## W5Si3 (space group I4/mcm), W on Si's site, site of multiplicity 4 and symmetry 422
RPBE + dilute-defect thermodynamics with r2SCAN vibrations results
remark: not checked against measurements
lg c$_d$ at thermal equilibrium, 400 °C, stoichiometric material, c$_d$ per lattice site: -10.9
log10 of the equilibrium defect concentration per lattice site at 400 °C with 0.2 at.% excess Si: -14.3
log10 of the equilibrium defect concentration per lattice site at 400 °C with 0.2 at.% excess W: -9.6